DFT results

compound & space group & case & functional & result \\
\hline
ZrPd5As & P4/mmm & neutral arsenic-on-palladium antisite (As_{Pd}) (12-fold site), periodic cell with 28 atoms & PBEsol & electronic DOS in a window of about ±0.4 eV centered on the Fermi energy 0.440 states/eV per atom \\
PtGaAl4 & Fddd & neutral Al-on-Ga antisite, 24-atom cell & PBEsol & electronic DOS in a window of about ±0.4 eV centered on the Fermi energy 0.255 states/eV per atom \\
ScFeIn5 & Pmmm & ruthenium on the iron site (Ru_{Fe}), 1/4 substitution & HSE06 & electronic DOS in a window of about ±0.4 eV centered on the Fermi energy 0.335 states/eV per atom; spin polarization P close to the Fermi level -6.19 %; total spin moment ms of the cell 3.004 μ_B; highest spin moment of any atom 2.999 μ_B \\
Zr3NbC4 & Cmmm & boron on the carbon site (B_{C}) (next to 2 Nb and 4 Zr), dopant: B, 6.25% & r²SCAN+SOC & electronic DOS in a window of about ±0.4 eV centered on the Fermi energy 0.214 states/eV per atom \\
RbF2 & I4/mmm & cesium on the rubidium site (Cs_{Rb}), 1/8 substitution & HISS & electronic DOS in a window of about ±0.4 eV centered on the Fermi energy 0.682 states/eV per atom \\
In6GaTe6Se & Cm & - & HISS & electronic DOS in a window of about ±0.4 eV centered on the Fermi energy 0.366 states/eV per atom \\
SrPd2In & P63/mmc & neutral strontium vacancy (V_{Sr}), periodic cell with 32 atoms & r²SCAN+SOC & electronic DOS in a window of about ±0.4 eV centered on the Fermi energy 0.419 states/eV per atom \\
ZrTiTa2Si8 & Amm2 & neutral silicon-on-tantalum antisite (Si_{Ta}), periodic cell with 36 atoms & OFR2 & electronic DOS in a window of about ±0.4 eV centered on the Fermi energy 0.373 states/eV per atom \\
SrMnNiGe2 & I-4m2 & neutral nickel vacancy (V_{Ni}), periodic cell with 25 atoms & r²SCAN & electronic DOS in a window of about ±0.4 eV centered on the Fermi energy 0.487 states/eV per atom; spin polarization P close to the Fermi level 20.72 %; total spin moment ms of the cell 16.69 μ_B; highest spin moment of any atom 3.662 μ_B \\
Ca2Pt4Zn3Ga & P-4m2 & neutral calcium vacancy (V_{Ca}), periodic cell with 30 atoms & HSE06 & electronic DOS in a window of about ±0.4 eV centered on the Fermi energy 0.261 states/eV per atom \\
CaLa3Pt8 & Cm & K substituting for La (next to 1 Ca, 3 La and 12 Pt), 1 in 9 & HSE12s & electronic DOS in a window of about ±0.4 eV centered on the Fermi energy 0.462 states/eV per atom \\
L21 TiPd2In & - & - & r²SCAN+SOC & electronic DOS in a window of about ±0.4 eV centered on the Fermi energy 0.716 states/eV per atom \\
Nb6WRh & Pm-3 & neutral Rh-on-Nb antisite, 32-atom cell & r²SCAN & electronic DOS in a window of about ±0.4 eV centered on the Fermi energy 0.910 states/eV per atom \\
CaTi2O4 & Cmcm & yttrium on the calcium site (Y_{Ca}), 1/6 substitution & HSE06 & electronic DOS in a window of about ±0.4 eV centered on the Fermi energy 0.115 states/eV per atom \\
Rh & Fm-3m & - & vdW-DF-C09 & electronic DOS in a window of about ±0.4 eV centered on the Fermi energy 1.423 states/eV per atom \\
corundum-type titanium sesquioxide & R-3c & chromium on the titanium site (Cr_{Ti}), dopant: Cr, 25% & OFR2 & electronic DOS in a window of about ±0.4 eV centered on the Fermi energy 0.510 states/eV per atom; spin polarization P close to the Fermi level 12.15 %; total spin moment ms of the cell 2.185 μ_B; highest spin moment of any atom 2.500 μ_B \\
ZrV2Ga4 & I4/mmm & - & LAK & electronic DOS in a window of about ±0.4 eV centered on the Fermi energy 0.423 states/eV per atom \\
Ba2Pd5B4 & C2/m & nitrogen on the boron site (N_{B}) (9-fold site), 1/12 substitution & r²SCAN & electronic DOS in a window of about ±0.4 eV centered on the Fermi energy 0.248 states/eV per atom \\
CaIn6Ga & P4/mmm & neutral gallium vacancy (V_{Ga}), periodic cell with 32 atoms & HSE06 & electronic DOS in a window of about ±0.4 eV centered on the Fermi energy 0.411 states/eV per atom \\
MoCrPt14 & P4/mmm & neutral platinum vacancy (V_{Pt}) (site 3 of 5), periodic cell with 32 atoms & BEEF-vdW & electronic DOS in a window of about ±0.4 eV centered on the Fermi energy 1.210 states/eV per atom; spin polarization P close to the Fermi level 13.34 %; highest spin moment of any atom 2.797 μ_B \\
La3Pt2Ge4 & C2/m & lutetium on the lanthanum site (Lu_{La}) (site 2 of 2), dopant: Lu, 16.7% & r²SCAN & electronic DOS in a window of about ±0.4 eV centered on the Fermi energy 0.456 states/eV per atom \\
NbNiB & P-62m & Fe substituting for Ni, 1 in 9 & PBEsol & electronic DOS in a window of about ±0.4 eV centered on the Fermi energy 0.601 states/eV per atom; spin polarization P close to the Fermi level 1.88 %; total spin moment ms of the cell 0.757 μ_B; highest spin moment of any atom 0.619 μ_B \\
Sr2Au & I4/mcm & neutral strontium-on-gold antisite (Sr_{Au}), periodic cell with 24 atoms & PBEsol & electronic DOS in a window of about ±0.4 eV centered on the Fermi energy 0.837 states/eV per atom \\
Zr2VCo3 & P63/mmc & - & HSEsol & electronic DOS in a window of about ±0.4 eV centered on the Fermi energy 0.645 states/eV per atom \\